crystal  system  method  remark  result
tetragonal (P42/nmc) phase of ZrO2 doped with La on 6.25% of cation sites, with 1.56% of the O sites vacant for charge compensation  in-plane lattice fixed to the polar phase's (111) plane at +1% biaxial strain, most stable orientation of this phase, one Zr30La2O63 special quasirandom structure  GGA-PBEsol  the same calculation in r2SCAN+rVV10 missed its lab check; the tetragonal cell is distorted, and is tetragonal only on average  average clamped static dielectric constant 50.6; clamped out-of-plane static dielectric constant, with the fourfold axis tilted about 55° from the normal 41.7; ε_min^S (static, smallest principal value) 23.1; intermediate principal static dielectric constant at constant strain 52.0; maximum principal value of the clamped static dielectric tensor (constant strain) 76.7
coherent rutile TiO2/GeO2 multilayer with periodic (101) stacking  P21/c, 1:1 cation planes per period, zero-stress geometry, ideal rutile frame, monodomain, fixed strain, 0 K  DFT-LDA  the same calculation in r2SCAN+rVV10 missed its lab check; undoped rutile TiO2 comes out much too soft  directionally averaged static relative permittivity ε_r 155; out-of-plane ε_s 48.0; static relative permittivity along the a axis 196; ε_b(0) 219; c-axis static dielectric constant 49.2
Al-substituted m-phase Hf0.5Zr0.5O2 (P21/c) with an Al cation fraction of 6.25% and a compensating O-vacancy fraction of 1.56%  in-plane lattice fixed to the polar phase's (111) plane at -2% biaxial strain, most stable orientation of this phase, one Hf15Zr15Al2O63 special quasirandom structure  GGA-PBEsol  not checked against measurements; the monoclinic phase is strongly distorted  average clamped static dielectric constant 21.9; static out-of-plane κ at fixed strain, long axis ≈55° and twofold axis ≈55° from the film normal, normal within its acute angle 20.2; mean optical dielectric constant 5.01; ε_min^S (static, smallest principal value) 16.3; intermediate principal static dielectric constant at constant strain 21.4; maximum principal value of the clamped static dielectric tensor (constant strain) 28.2
Er/F co-substituted rutile TiO2 (1 Ti-site Er and 1 O-site F per 8 f.u.)  single-domain Cm phase, lowest-energy configuration sampled, clamped at its stress-free lattice, 0 K, parent rutile axes ordered a ≤ b  DFT-LDA  the same calculation in r2SCAN+rVV10 missed its lab check; a very soft mode makes the permittivity uncertain along one axis; the cell is polar, so this may be a frozen ferroelectric's response; undoped rutile TiO2 comes out much too soft  directionally averaged static relative permittivity ε_r 115; static relative permittivity along the a axis 135; ε_b(0) 135; c-axis static dielectric constant 73.3
monoclinic La:ZrO2 (space group P21/c) with 12.5% La on the cation sublattice, 3.12% compensating vacancies on the O sublattice and sequential dopant filling of adjacent cation layers perpendicular to the polar phase's c axis  fully relaxed Zr28La4O62 supercell  r²SCAN+rVV10  -  average clamped static dielectric constant 22.0; ε_min^S (static, smallest principal value) 18.7; intermediate principal static dielectric constant at constant strain 23.0; maximum principal value of the clamped static dielectric tensor (constant strain) 24.3
Ruddlesden-Popper Sr3Ti2O7 with Sr-site Ba substitution (x = 2/2 per formula unit)  lowest arrangement found, stress-free, space group I4/mmm, the ideal Ruddlesden-Popper cell's axes a ≤ b, single domain at 0 K and fixed strain  GGA-PBEsol  the same calculation in r2SCAN+rVV10 missed its lab check; functionals disagree over twofold along one direction  directionally averaged static relative permittivity ε_r 267; static relative permittivity along the a axis 385; ε_b(0) 385; c-axis static dielectric constant 32.0
tetragonal (P42/nmc) HfO2 with Sn on 12.5% of the cation sites  stress-free, one quasi-random Hf28Sn4O64 cell  DFT-LDA  the same calculation in r2SCAN+rVV10 missed its lab check; the tetragonal cell is distorted, and is tetragonal only on average  average clamped static dielectric constant 41.1; ε_min^S (static, smallest principal value) 18.4; intermediate principal static dielectric constant at constant strain 45.6; maximum principal value of the clamped static dielectric tensor (constant strain) 59.4
m-HfO2 (P21/c)  +1% biaxial strain relative to the polar phase's (011) plane, lowest-energy orientation for this phase  GGA-PBEsol  not checked against measurements  average clamped static dielectric constant 19.9; static permittivity normal to the film (at fixed strain, with its long axis in the film's plane and its twofold axis at about 45° to the film's normal) 22.0; mean optical dielectric constant 5.02; ε_min^S (static, smallest principal value) 14.8; intermediate principal static dielectric constant at constant strain 21.9; maximum principal value of the clamped static dielectric tensor (constant strain) 22.8
tetragonal (P42/nmc) ZrO2 with Gd on 12.5% of the cation sites, Ce on 6.25% of the cation sites and compensating vacancies on 3.12% of the O sites  stress-free, one quasi-random Zr26Gd4Ce2O62 cell  HSE  the same calculation in r2SCAN+rVV10 missed its lab check; the tetragonal cell is distorted, and is tetragonal only on average  average clamped static dielectric constant 29.2; ε_min^S (static, smallest principal value) 24.7; intermediate principal static dielectric constant at constant strain 28.2; maximum principal value of the clamped static dielectric tensor (constant strain) 34.7
polar orthorhombic (Pca21) ZrO2  (001) film at +1% biaxial strain  r²SCAN+rVV10  not checked against measurements  average clamped static dielectric constant 26.1; clamped out-of-plane dielectric constant of the film (static) 27.6; mean optical dielectric constant 5.06; clamped static relative permittivity along a (long axis) 22.0; ε_b at fixed strain (static) 28.9; static k value along the polar c axis at fixed strain 27.6
monoclinic (P21/c) Hf0.5Zr0.5O2 with Ge on 6.25% of the cation sites and Ti on 6.25% of the cation sites  stress-free, one quasi-random Hf14Zr14Ge2Ti2O64 cell  r²SCAN+rVV10  -  average clamped static dielectric constant 21.1; ε_min^S (static, smallest principal value) 16.7; intermediate principal static dielectric constant at constant strain 21.4; maximum principal value of the clamped static dielectric tensor (constant strain) 25.2
tetragonal (P42/nmc) phase of Hf0.5Zr0.5O2 doped with Y on 6.25% of cation sites, with 1.56% of the O sites vacant for charge compensation  in-plane lattice fixed to the polar phase's (111) plane at -2% biaxial strain, most stable orientation of this phase, one Hf15Zr15Y2O63 special quasirandom structure  r²SCAN  the same calculation in r2SCAN+rVV10 missed its lab check; the tetragonal cell is distorted, and is tetragonal only on average  average clamped static dielectric constant 35.0; clamped out-of-plane static dielectric constant, with the fourfold axis tilted about 55° from the normal 36.9; ε_min^S (static, smallest principal value) 19.6; intermediate principal static dielectric constant at constant strain 41.2; maximum principal value of the clamped static dielectric tensor (constant strain) 44.1
polar orthorhombic (Pca21) ZrO2 with Be on 3.12% of the cation sites and compensating vacancies on 1.56% of the O sites  (001) film at -2% biaxial strain, one quasi-random Zr31BeO63 cell  GGA-PBEsol  not checked against measurements  average clamped static dielectric constant 25.5; clamped out-of-plane dielectric constant of the film (static) 29.2; mean optical dielectric constant 5.43; clamped static relative permittivity along a (long axis) 21.1; ε_b at fixed strain (static) 26.0; static k value along the polar c axis at fixed strain 29.2
t-phase (P42/nmc) Hf0.5Zr0.5O2 with Y and Sc dopants on 6.25% and 6.25% of the cation sites and compensating vacancies on 3.12% of the O sublattice  fully relaxed, single Hf14Zr14Y2Sc2O62 SQS  HSE  the same calculation in r2SCAN+rVV10 missed its lab check; the tetragonal cell is distorted, and is tetragonal only on average  average clamped static dielectric constant 33.5; ε_min^S (static, smallest principal value) 21.5; intermediate principal static dielectric constant at constant strain 34.7; maximum principal value of the clamped static dielectric tensor (constant strain) 44.3
Sc-substituted m-phase ZrO2 (P21/c) with a Sc cation fraction of 6.25% and a compensating O-vacancy fraction of 1.56%  in-plane lattice fixed to the polar phase's (001) plane at +3% biaxial strain, most stable orientation of this phase, one Zr30Sc2O63 special quasirandom structure  r²SCAN+rVV10  not checked against measurements  average clamped static dielectric constant 19.8; out-of-plane static dielectric constant at constant strain, long and twofold axes lying in the film plane 21.4; mean optical dielectric constant 4.81; ε_min^S (static, smallest principal value) 17.0; intermediate principal static dielectric constant at constant strain 20.7; maximum principal value of the clamped static dielectric tensor (constant strain) 21.5
charge-compensated Gd/Si co-doped polar orthorhombic HfO2 (Pca2_1) with Gd on 12.5% and Si on 6.25% of cation sites and vacancies on 3.12% of O sites  fully relaxed, single Hf26Gd4Si2O62 SQS  r²SCAN  the polar phase is strongly distorted; functionals disagree widely  average clamped static dielectric constant 28.4; clamped static relative permittivity along a (long axis) 20.6; ε_b at fixed strain (static) 26.1; static k value along the polar c axis at fixed strain 38.6
tetragonal (P42/nmc) ZrO2 with Mg on 3.12% of the cation sites and compensating vacancies on 1.56% of the O sites  clamped to the polar phase's (111) plane at +2% biaxial strain, in its own lowest orientation, one quasi-random Zr31MgO63 cell  DFT-LDA  the same calculation in r2SCAN+rVV10 missed its lab check; the tetragonal cell is distorted, and is tetragonal only on average  average clamped static dielectric constant 38.9; clamped out-of-plane static dielectric constant, with the fourfold axis tilted about 55° from the normal 28.3; ε_min^S (static, smallest principal value) 20.9; intermediate principal static dielectric constant at constant strain 37.3; maximum principal value of the clamped static dielectric tensor (constant strain) 58.6
ZrO2 (polar orthorhombic, No. 29) doped with Sc and Ta on 12.5% and 12.5% of the cation sites respectively  fully relaxed, single Zr24Sc4Ta4O64 SQS  HSE  -  average clamped static dielectric constant 25.2; clamped static relative permittivity along a (long axis) 21.3; ε_b at fixed strain (static) 27.3; static k value along the polar c axis at fixed strain 26.9
Ba-Ta co-doped m-ZrO2 (P21/c), 3.12 cat% Ba and 6.25 cat% Ta  fully relaxed, single Zr29Ta2BaO64 SQS  HSE  -  average clamped static dielectric constant 20.9; ε_min^S (static, smallest principal value) 17.2; intermediate principal static dielectric constant at constant strain 22.0; maximum principal value of the clamped static dielectric tensor (constant strain) 23.5
polar orthorhombic (Pca21) Hf0.5Zr0.5O2 with uncompensated vacancies on 1.56% of the O sites  (001) film at -2% biaxial strain, one quasi-random Hf16Zr16O63 cell  r²SCAN+rVV10  not checked against measurements  average clamped static dielectric constant 21.5; clamped out-of-plane dielectric constant of the film (static) 23.1; mean optical dielectric constant 5.09; clamped static relative permittivity along a (long axis) 18.9; ε_b at fixed strain (static) 22.5; static k value along the polar c axis at fixed strain 23.1
Hf0.5Zr0.5O2 (polar orthorhombic, No. 29) doped with Ga and V on 9.38% and 9.38% of the cation sites respectively  fully relaxed, single Hf13Zr13Ga3V3O64 SQS  DFT-LDA  -  average clamped static dielectric constant 31.5; clamped static relative permittivity along a (long axis) 27.4; ε_b at fixed strain (static) 33.2; static k value along the polar c axis at fixed strain 34.0
Ga-doped polar orthorhombic Hf0.5Zr0.5O2 (Pca2₁) with Ga on 6.25% of cation sites and charge-compensating vacancies on 1.56% of O sites  (001) growth plane, -3% biaxial strain, disorder represented by a single quasi-random Hf15Zr15Ga2O63 supercell  r²SCAN+rVV10  not checked against measurements  average clamped static dielectric constant 22.6; clamped out-of-plane dielectric constant of the film (static) 27.2; mean optical dielectric constant 4.86; clamped static relative permittivity along a (long axis) 18.7; ε_b at fixed strain (static) 21.8; static k value along the polar c axis at fixed strain 27.2
(111) superlattice composed of the perovskites SrTiO3 and LaScO3  1 and 1 cation planes in turn, stress-free, space group Pc, pseudocubic axes a ≤ b ≤ c, single domain at 0 K and fixed strain  DFT-LDA  the same calculation in r2SCAN+rVV10 missed its lab check; the cell is polar, so this may be a frozen ferroelectric's response; omits the quantum motion that keeps real SrTiO3 non-polar  directionally averaged static relative permittivity ε_r 39.9; out-of-plane ε_s 41.2; static relative permittivity along the a axis 40.5; ε_b(0) 39.6; c-axis static dielectric constant 39.6
Pca21-phase Hf0.5Zr0.5O2 with silicon on 6.25% of its cation sites and charge-uncompensated vacancies on 1.56% of its O sites  fully relaxed, single Hf15Zr15Si2O63 SQS  GGA-PBEsol  not checked against measurements  average clamped static dielectric constant 27.2; mean optical dielectric constant 5.30; clamped static relative permittivity along a (long axis) 20.2; ε_b at fixed strain (static) 29.1; static k value along the polar c axis at fixed strain 32.4